Calculations on an O atom (bonded to 3 Ga; 2.97 Å from the defect) at an O vacancy (charge +2; the missing O was bonded to 2 Ga and 1 Zn; nearest metals Ga at 2.0 Å, Ga at 2.3 Å, Zn at 2.5 Å, Ga at 3.1 Å and Ga at 3.4 Å) in amorphous GaZnO_x (Ga/Zn = 2/1) with r2SCAN meta-GGA (remark: not checked against measurements; a learned potential made the glass; includes a lasting rearrangement of the glass; without the cell's charged background, about 0.2 eV higher per unit of positive charge; with the core hole its sign may differ) yield an initial-state O 1s binding-energy shift (relative to its element's mean in the defect-free film) of 0.69 eV and an initial-state O 1s binding-energy shift (relative to the same atom without the defect) of -0.03 eV.
With r²SCAN+rVV10, we obtain for an individual Sb atom on the (110) surface of Rh (remark: not checked against measurements; the slab's magnetism may be an artefact) an adsorption energy from the free atom (negative if bound) of -5.396 eV.
Calculations on a surface Hf atom (bonded to 6 O, and to I of the adsorbate; 1.3 Å below the adsorbate-free surface's top heavy atom) beside reacted HI (split into I (on Hf) and H (on O)) on bare monoclinic HfO2(-111) (coverage 0.76 per nm²) with PBEsol ΔSCF on r²SCAN+rVV10 geometries (remark: its lab check passed, but had no case like this; its calibration, in a metal, may not carry over; other products may be lower; less sure for a transition metal in a compound) yield a core-level Hf 4f7/2 binding energy (from the vacuum level of the adsorbate-free surface, calibrated to one measured line) of 21.25 eV.
Calculations on arsenic substituting for a threefold-coordinated silicon atom bonded to three nitrogen atoms close to the interface of SiO2 on Si3N4 (6.8 Å into the amorphous Si3N4 from interface 1) with TASK (remark: one site in one model; one charge is only metastable; the glass itself may hold the carrier; the same calculation in HSE06 missed its lab check) yield a transition level above valence band of amorphous Si3N4 (+2/0) of -0.05 eV and a transition level above valence band of amorphous Si3N4 (+1/0) of -0.30 eV.
With r²SCAN ΔSCF on r²SCAN+rVV10 geometries, we obtain for a Cl atom (bonded to C of the surface) of reacted SiCl4 (split into Cl3Si (on O) and CH3Cl (with CH3 from the slab, with no bond to the surface)) on α-cristobalite SiO2(101) with a surface OCH3 density of 4.9 nm⁻² (coverage 0.61 per nm²) (remark: not checked against measurements; other products may be lower) a core-level Cl 2p3/2 binding-energy shift (relative to Cl bonded to Si in gaseous SiCl4) of -2.16 eV, an initial-state part of the Cl 2p3/2 shift (relative to Cl bonded to Si in gaseous SiCl4) of -1.63 eV and a final-state (screening) part of the Cl 2p3/2 shift (relative to Cl bonded to Si in gaseous SiCl4) of -0.53 eV.
Calculations on the band of the Si-H stretch of SiH bonded to Ge and two Si (one mode per cell) at the reacting site after the step SiHCl3(g) → SiHCl2* + Cl* (at two bonded surface atoms (bare Ge and bare Ge)) on H-terminated Si(110) (apart from the reaction site) (1.3 nm² cell) with rev-vdW-DF2 (remark: the product may have lower forms) yield a harmonic wavenumber of 2106 cm-1.
With r2SCAN meta-GGA, we obtain for an H-occupied O vacancy in amorphous In-Al oxide with In:Al = 2:1 (Fermi level at the conduction band minimum, against ½O2 and ½H2) (remark: a learned potential made the glass; not checked against measurements) a standard deviation over sites of the formation energy (charge +1) of 0.17 eV.
With RPBE//rev-vdW-DF2, we obtain for Hf(NH3)I* → Hf(NH2)(HI)* on Hf/N-terminated HfN(100) (remark: probably too high; only an estimate, as no saddle converged; a reactant or product has no intact minimum) an activation barrier from the adsorbed reactant of 1.21 eV.
With r2SCAN meta-GGA, we obtain for interstitial H atom at a perfect basal ⟨a⟩ screw dislocation in gallium nitride (GaN) [P63mc] (Burgers vector 1/3⟨11-20⟩, line along ⟨11-20⟩, core structure: shuffle set, in the middle of a six-membered ring, one defect per 12.7 Å of line) a distance from H to its nearest atom (in the bulk, charge +1) of 1.01 Å and a Löwdin charge of H (in the bulk, charge +1) of 0.24 e.
Calculations on Cu substituting for Co at the Σ3 (112)[1-10] symmetric tilt grain boundary in fluorite CoSi2 (substituting for Co 1.2 Å from the boundary plane, one solute atom per 1.04 nm²) with r2SCAN meta-GGA (remark: not checked against measurements) yield a segregation energy from a substitutional site in bulk CoSi2 (negative if bound) of 0.11 eV.
With HSE06 hybrid DFT, we obtain for Ca on Y's site next to interstitial H in cubic Y2O3 [Ia-3] (charge -1, spin 1/2, on the Y site with 6 O at a mean 2.28 Å, about C1 symmetry, nucleus: O with 1 H at 2.09 Å, 3 Y at 2.24 to 2.32 Å and 1 Ca at 2.38 Å, 2.09 Å from the atom with the most spin) (remark: this charge is never the stable one) a net p spin on the atom (in its PAW sphere) of 0.176 electrons.
With binary-encounter-Bethe (BEB) theory on Hartree-Fock orbitals with an ωB97M-V threshold, we obtain for gaseous IrF2Cl2 (name: dichlorodifluoroiridium) (remark: not checked against measurements; its ionization threshold is unsure) an electron-impact ionization rate coefficient (Maxwellian electrons, kT = 2 eV) of 9.9e-17 m³/s.
Calculations on palladium substituting for copper at the (211) twin boundary in θ-CuAl2 (substituting on the most compressed Cu site, one solute atom per 0.74 nm²) with r2SCAN meta-GGA (remark: not checked against measurements) yield a segregation energy from a substitutional site in bulk CuAl2 (negative if bound) of 0.02 eV.
With rev-vdW-DF2 + harmonic transition-state theory, we obtain for outward migration of carbon at the Ni/Si-terminated (010) surface of NiSi (axes b < a < c, 1.7 C atoms/nm², from its most stable site up to 2.15 Å deep to that on the surface) (remark: not checked against measurements; a host atom moved far off its site; the saddle leads to a state with a displaced host atom) a log10 of the rate constant in s⁻¹ (200 °C) of 5.8, a log10 of the rate constant in s⁻¹ (300 °C) of 7.0 and a log10 of the rate constant in s⁻¹ (400 °C) of 7.9.
Calculations on the chlorine–chlorine complex (Cl_O–Cl_O) in cuprous oxide (Cu2O) [Pn-3m] (charge -2) with r2SCAN meta-GGA yield a Bader charge of Cu (one atom 3.1 Å from the defect's centre) of 0.21 e, a Bader charge of Cu (one atom 3.4 Å from the defect's centre) of 0.24 e, a Bader charge of Cu (mean over 2 atoms 3.9 Å from the defect's centre) of 0.55 e, a Bader charge of Cu (one atom 4.1 Å from the defect's centre) of 0.56 e, a Bader charge of Cu (one atom 4.7 Å from the defect's centre) of 0.58 e and a Bader charge of Cu (one atom 4.8 Å from the defect's centre, the lower in value of 2 sorts there) of 0.11 e.
Calculations on the reaction Ru(hfac)2(CO)2* → Ru(hfac)2(CO)* + CO* on Ru(0001) precovered with 5.0 H per nm² (1.59 nm² cell, hfac: hexafluoroacetylacetonate) with harmonic transition-state theory on rev-vdW-DF2 (remark: this method missed its lab check on clean surfaces' barriers; the search may have missed a lower arrangement of the layer; may be too fast, as any rise to the separated fragments isn't counted) yield a log10 of the forward rate constant in s⁻¹ (200 °C) of 10.6, a log10 of the forward rate constant in s⁻¹ (300 °C) of 11.1 and a log10 of the forward rate constant in s⁻¹ (400 °C) of 11.5.